r2SCAN+rVV10 run on a single Co adatom on Ag(110) (remark: this method missed its lab check on metal adatoms; the adatom is metastable, as it's lower once it enters or rearranges the surface) finished: Ead, free-atom reference (negative for exothermic adsorption) = -3.291 eV
PBEsol on r2SCAN geometries run on ditungsten carbide (P-31m), vacancy-assisted Ga migration, on W's site, paired with a vacancy of W (remark: not checked against measurements; activation energies built on it missed their lab check) finished: diffusion barrier along [001] = 3.11 eV, upper bound on the barrier to 3D long-range migration, Em = 3.64 eV, energy of the highest solute–vacancy exchange transition state above the lowest-energy solute–vacancy pair = 2.86 eV
r2SCAN+rVV10 run on hydroxylated monoclinic ZrO2 (001) surface with 7.5 bridging OH/nm², after uptake of 7.5 HCl/nm², 1.07 nm² cell (remark: a rebuilt layer, which a real surface needn't reach) finished: valence band edge of the top half of the slab, referenced to the vacuum level = -7.53 eV, vacuum-referenced CBM projected on the upper half of the slab = -3.97 eV
HISS run on zinc-blende gallium arsenide (F-43m), V_Ga-O_As complex, net spin 2 μB at charge 0 and 1 μB at charge -1 (remark: this method missed its lab check) finished: trap level Et − Ev (0/-1) = 0.37 eV, trap depth Ec − Et (0/-1) = 1.35 eV
r2SCAN+rVV10 run on monoclinic (P21/c) HfO2 with La on 12.5% of the cation sites, Si on 6.25% of the cation sites and compensating vacancies on 3.12% of the O sites, stress-free, one quasi-random Hf26La4Si2O62 cell (remark: not checked against measurements; a more distorted form of the stress-free monoclinic phase is lower) finished: calculated energy gap (counting any defect levels) = 4.28 eV
DD-RSH-CAM run on ordered In0.25Al0.75P (P-43m), Ir_Al, an ordered alloy finished: shortest Ir–P separation, defect charge +2 = 2.26 angstrom, off-center distance of the Ir dopant, charge state +2 = 0.01 angstrom, shortest Ir–P separation, defect charge +1 = 2.29 angstrom, off-center distance of the Ir dopant, charge state +1 = 0.03 angstrom, shortest Ir–P separation, defect charge 0 = 2.30 angstrom, off-center distance of the Ir dopant, charge state 0 = 0.09 angstrom
r2SCAN ΔSCF on r2SCAN+rVV10 geometries run on Ru(0001)-(1×1)-H with H in all fcc hollows, C atom (in C12H33HfN4, which has no bond to the surface; bonded to 3 H and N; C-N 1.46 Å) of reacted Hf(NEtMe)4 (turned into C12H33HfN4 (with H from the slab, with no bond to the surface)), coverage 0.63 per nm² (remark: not checked against measurements; other products may be lower) finished: initial-state part of the C 1s shift (relative to C bonded to 3 H and N in gaseous Hf(NEtMe)4, a mean over 4 such atoms, after adding the adsorbate-free surface's work function) = 1.34 eV
ωB97X-D3(BJ) run on precursor complex for gas-phase protolysis, Sc(N(CH3)2)3 + HCOOH → Sc(N(CH3)2)2(HCOO) + HN(CH3)2, singlet finished: entropy relative to the separated reactants at 298 K and 1 bar = -147.0 J/(mol K), Σq_Hirshfeld (atoms of reactant 1) = -0.21 e
r2SCAN run on c-indium(III) oxide, V_In-Sn_In complex, on the In site with 6 O neighbours at a mean 2.18 Å and the In site with 6 O neighbours at a mean 2.19 Å, net spin 2 μB at charge +2 and 1 μB at charge +1 (remark: one charge would lose its carrier to a band; from an extrapolated curve; such values missed their lab check) finished: relaxation energy in charge state +2, from the equilibrium geometry of charge state +1 = 0.43 eV, Huang–Rhys factor S for relaxation in charge state +2 from the geometry of charge state +1 = 12
PBEsol on r2SCAN geometries run on tungsten (Pm-3n), Sb impurity (remark: the same calculation in r2SCAN missed its lab check on differences between solutes) finished: Q_vac (equilibrium, from the most stable site) = 6.09 eV
r2SCAN+rVV10 run on hydroxylated monoclinic HfO2(-111), with 2.3 terminal OH and 2.3 bridging OH per nm², band of the antisymmetric Si-C stretch of CH3 bonded to Si (mixed with the rock of CH3 bonded to Si; 2 modes per cell) at the reacting site after the step O-H* + SiMe3(NMe2) → O-SiMe3* + HNMe2, 1.3 nm² cell (remark: the product may have lower forms) finished: average length of the stretching bonds = 1.864 angstrom, longitudinal interatomic force constant (Cartesian IFC) of the bond = 15.0 eV/Å², participation of the named motion in the band = 49 %
ωB97M-V/C-PCM//B3LYP-D4 run on reaction of HCl with GeH(OH)(SiH3)2 in water to give H2O and GeHCl(SiH3)2, undissociated molecules at 1 mol/L in pure water, no explicit solvent (remark: checked against only a few measurements) finished: ΔG of reaction (25 °C) = -54.6 kJ mol⁻¹
DD-RSH-CAM run on rhombohedral BTO, Ni_Ba finished: shortest Ni–O separation, defect charge +2 = 1.85 angstrom, off-center distance of the Ni dopant, charge state +2 = 1.17 angstrom, shortest Ni–O separation, defect charge +1 = 1.83 angstrom, off-center distance of the Ni dopant, charge state +1 = 1.43 angstrom, shortest Ni–O separation, defect charge 0 = 1.97 angstrom, off-center distance of the Ni dopant, charge state 0 = 1.21 angstrom
r2SCAN run on fcc Rh Σ9 (114)[1-10] symmetrical tilt grain boundary containing Ru, 0.82 solute atoms per nm² (remark: this method missed its lab check) finished: segregation energy at the most favorable segregation site, referenced to the lowest-energy bulk Rh site (negative means segregation is favorable) = -0.06 eV
rev-vdW-DF2 run on atomic nitrogen occupying a subsurface interstice of silicon/titanium-terminated TiSi(210), axes b < c < a, the most weakly bound atom of an adsorbed layer of 10.3 N atoms/nm² (10 per cell), with the others left on the surface, most stable site up to 2.15 Å deep (remark: this method missed its lab check on pure metals; the layer reconstructs the surface, and other reconstructions may be lower; reference state: metastable, as a structure with one of the layer's atoms under the surface lies lower) finished: relative energy vs. surface N = 0.00 eV
LAK on r2SCAN geometries run on a-InGaZnO (In:Ga:Zn = 2:3:1), Ga atom (neighbours O at 1.93, 2.01, 2.05, 2.09 and 2.28 Å; H at 1.54 Å; nearest metal Ga at 3.02 Å; 1.54 Å from the defect) at interstitial H (charge -1; as H on metal; nearest metals Ga at 1.5 Å, Ga at 2.5 Å, Ga at 2.7 Å, In at 2.9 Å and In at 3.2 Å) (remark: such values missed their lab check; a learned potential made the glass; usually not the lowest form at this charge) finished: gallium-71 quadrupolar coupling C_Q = -34.7 MHz, quadrupolar asymmetry = 0.73